{"compound": "wurtzite ZnO", "space_group": "P6_3mc, hexagonal", "system": "Sn–Cu defect pair (Sn_Zn–Cu_Zn), charge +2, spin 1/2, about C1 symmetry, nucleus: Cu with 4 O at 1.89 to 2.30 Å, part of the defect and with the most spin", "method": "DD-PBE0 on HSE06 geometries", "remark": "transition-metal guests' couplings missed their lab check; much of the isotropic part may be the PAW potential's error; the orbital term is left out, and may be large", "A_iso(⁶³Cu) [MHz]": -245}